{"compound": "(100) Ag₂MgGeSe₄ surface", "space_group": "I4̄", "system": "11.9 Å film", "method": "LDA", "remark": "doubtful: it includes the strain energy of another functional's geometry", "surface formation energy [J/m²]": 0.66}
{"compound": "V3CrAl2C2", "space_group": "P3m1", "system": "(11-20) surface, 5.7 Å film", "method": "SevenNet-l3i5 (machine-learned potential)", "surface formation energy [J/m²]": 2.73}
{"compound": "(112̄0) Cu₃NiCo₃ surface", "space_group": "R3m", "system": "4.9 Å film", "method": "EAM (force field)", "surface formation energy [J/m²]": 1.99}
{"compound": "Rb2PuCl6", "space_group": "P-3m1", "system": "(10-10) surface, 18.8 Å film", "method": "SevenNet-0 (machine-learned potential)", "surface formation energy [J/m²]": 0.07}
{"compound": "(101) Sn₂Rh₂Sr surface", "space_group": "I4/mmm", "system": "8.2 Å film", "method": "PET-OMat-S (machine-learned potential)", "surface formation energy [J/m²]": 0.95}
{"compound": "(010) PdNbSi surface", "space_group": "Pnma", "system": "7.5 Å film", "method": "HSE12s", "remark": "doubtful: it includes the strain energy of another functional's geometry", "surface formation energy [J/m²]": 2.51}
{"compound": "(010) Cu₂GeO₃ surface", "space_group": "Cc", "system": "15.9 Å film", "method": "r²SCAN+D3(BJ)", "remark": "doubtful: the cells may differ in a second way, such as a distortion that only some of them made, so their differences needn't come from the stated change", "surface formation energy [J/m²]": 0.86}
{"compound": "Rh2Ge", "space_group": "Pnma", "system": "(100) surface, 10.8 Å film", "method": "SOGGA", "remark": "doubtful: it includes the strain energy of another functional's geometry", "surface formation energy [J/m²]": 2.24}
{"compound": "(101̄0) Zn₂Sc surface", "space_group": "P6₃/mmc", "system": "9.0 Å film", "method": "r²SCAN+rVV10", "surface formation energy [J/m²]": 1.55}
{"compound": "(110) Co₂CrGe surface", "space_group": "Fm3̄m", "system": "4.0 Å film", "method": "SevenNet-0 (machine-learned potential)", "surface formation energy [J/m²]": 1.77}
{"compound": "CdZn2Se3", "space_group": "P31m", "system": "(10-10) surface, 12.2 Å film", "method": "r2SCAN", "surface formation energy [J/m²]": 0.33}
{"compound": "CaRhPtGa2", "space_group": "P4/nmm", "system": "(100) surface, 8.5 Å film", "method": "r²SCAN+rVV10", "remark": "doubtful: it includes the strain energy of another functional's geometry", "surface formation energy [J/m²]": 1.50}